DFT results

gaseous GeMe3(NHEt) | PBE0-D3(BJ) | shortest Ge–C bond distance between the central atom and a ligand 1.944 Å | maximum centre–ligand Ge–C bond distance 1.955 Å | distance from the central Ge to the ligand N atom 1.846 Å | IAO partial charge of the central Ge atom 1.12 e | Bader charge of the central Ge atom 1.76 e
gaseous GeMe3I⁻, doublet, in loosely held pieces, anion of: iodotrimethylgermane | ωB97X-D3(BJ) | shortest Ge–C interatomic distance 1.960 Å | d(Ge–I) 4.301 Å